[harmonic transition-state theory on rev-vdW-DF2] the reaction IrF6* → IrF5* + F* on Ir(211) precovered with 3.7 Al per nm², 1.09 nm² cell (remark: this method missed its lab check on clean surfaces' barriers; the surface itself rearranges; may be too fast, as any rise to the separated fragments isn't counted): log10 of the reactive uptake coefficient per gas-surface collision at T = 300 °C = 0.0
[harmonic transition-state theory on RPBE//rev-vdW-DF2] the reaction RhCl(CO)2* → Rh(CO)2* + Cl* on Rh(111) precovered with 5.0 C2H5 per nm², 1.01 nm² cell (remark: may be too fast, as any rise to the separated fragments isn't counted): log10 of the reactive sticking coefficient at 300 °C, neglecting site blocking by the layer = -7.6